Computed values

GGA-PBEsol run on In4Se3 in Pnnm finished: calculated bandgap = 0.00 eV; vs lab value: band gap = 0.65 eV
HSE run on gallium aluminum antimonide GaAl4Sb5 in Imm2 finished: κ_L along the highest-κ_L direction (BTE, HSE06, 300 K) = 44.79 W/m-K
r2SCANh run on MgCu2SiSe2S2 in C2 finished: ΔH_f = -0.79 eV/atom
r²SCAN run on NdAl3B4O12 in R32 (remark: 4f moments left out) finished: magnetic moment = 0.00 Bohr magnetons per atom